DFT results

Task: estimate the r2SCAN+D3(BJ) result for Mo2ReSSe5 [#8] (at 2 GPa).
Answer: mean atomic volume 19.1 Å³/atom

Q: What does PET-OMat-S (machine-learned potential) give for TiTa2Cu [#99]?
A: The Hill-averaged shear modulus G_H is 38.77 GPa, the isotropic Young's modulus in the Voigt–Reuss–Hill (VRH) scheme is 106.9 GPa, the single-crystal elastic constant C11 is 177.8 GPa, the single-crystal elastic constant C12 is 160.6 GPa, the single-crystal elastic constant C13 is 114.2 GPa and the single-crystal elastic constant C33 is 191.3 GPa.

Q: What does r²SCAN give for CaFeNiSi2 [#119] (-1% biaxial strain in the (001) plane) (remark: doubtful: the average over energy may be far from the value at the Fermi level itself, and can even change the other way)?
A: The density of electronic states g(E) within roughly 0.2 eV on either side of the Fermi level is 0.369 states/eV per atom.

Q: What does HSE06+D3(BJ) give for C6H6N2OS2 [#4] (at 1 GPa)?
A: The calculated smallest direct gap is 2.687 eV.